We ran r2SCAN+rVV10 on KLi2LaBr6 (#146) and found that its electron DOS mass m_de is 48 m_e, its electron effective density of states (Nc) at 300 K is 8.3e+21 cm^-3, its energy distance from the lowest conduction band to the next is 0.04 eV, its effective mass (holes) is 5.8 m_e, its hole density-of-states effective mass is 9.0 m_e and its effective density of states for holes at T = 300 K is 6.8e+20 cm^-3.